BeCdSi2P4 in I-4 by r²SCAN (remark: signs depend on the cell's orientation) => linear electrooptic coefficient r63 (ionic term) -0.13 pm/V, linear electrooptic coefficient r41 (ionic term) -0.12 pm/V, linear electrooptic coefficient r51 (ionic term) -0.01 pm/V, linear electrooptic coefficient r13 (ionic term) -0.04 pm/V
C$_{20}$H$_{12}$FeN$_8$Pd in P$\bar{1}$, p-type conduction by r2SCAN+SOC => largest ratio of power factor to scattering time at 300 K 5.6 ×10¹⁰ W/(m K² s), largest ratio of power factor to scattering time at 600 K 8.2 ×10¹⁰ W/(m K² s), largest ratio of power factor to scattering time at 900 K 8.6 ×10¹⁰ W/(m K² s)
Pd5ZnP in P4/mmm by r²SCAN => frequency-pressure slope of the highest phonon mode 3.9 cm-1/GPa, Grüneisen parameter γ$_i$ of the highest-wavenumber mode 2.12, min. Grüneisen γ (modes ≥ 50 cm-1) 2.1, volumetric elastic modulus 175 GPa
indium sesquiselenide (In$_2$Se$_3$) in I4$_1$md by r2SCAN+rVV10 => root-mean-square displacement of In along one axis at 298 K 0.157 angstrom, root-mean-square displacement of Se along one axis at 298 K 0.179 angstrom
L10 PtZn in P4/mmm by r²SCAN => phonon energy at which the cumulative resistivity at 77 K reaches 50% of its total 11 meV
Ba3Mg2Sb4 in C2/m by r2SCAN+SOC (remark: The undoped crystal's own electrons and holes change the coefficient by 10 μV/K or more up to 10²⁰ per cm³ at 300 K, up to 10²⁰ at 600 K and up to 10²⁰ at 900 K, and the second set's often at heavier doping and lower temperature too. Those values, of which some even have their sign reversed, hang on the overlap, and on giving electrons and holes the same relaxation time. r2SCAN can close a real gap. HSE06 gives these bands no gap) => undoped electrical conductivity normalised by relaxation time τ (third principal axis, 300 K) 0.75 ×10¹⁸ per Ω m s, undoped electrical conductivity normalised by relaxation time τ (third principal axis, 600 K) 0.96 ×10¹⁸ per Ω m s, undoped electrical conductivity normalised by relaxation time τ (third principal axis, 900 K) 1.2 ×10¹⁸ per Ω m s
La$_3$BiO$_7$ in Cmcm by r²SCAN => computed SOC-corrected minimum direct gap 2.22 eV
wurtzite BeO in P63mc, at 300 K by r²SCAN => lattice thermal conductivity along the a axis 380 W/(m·K), κ$_L$,b 380 W/(m·K), κ$_{ph}$ ∥ c 380 W/(m·K) [measured: thermal conductivity 370 W/(m K) (bromellite, in the basal plane), thermal conductivity 2.72 W/(cm K) (alpha, 300 K)]